{"formula": "cubic PbNdZnTaO₆", "sg": "F-43m", "xc": "DFT (PBE)", "volume per atom [Å^3/atom]": 13.1}
{"formula": "hexagonal Sr₂Ag₅Cd₅", "sg": "P-6m2", "xc": "DFT (PBE)", "remark": "doubtful", "average DOS within approximately ±0.4 eV of the Fermi level [states/eV per atom]": 0.485}